With GGA-PBEsol, we obtain for tetragonal ordered CuI0.5Br0.5 (P-4m2) a cell volume per atom of 24.0 Å^3/atom.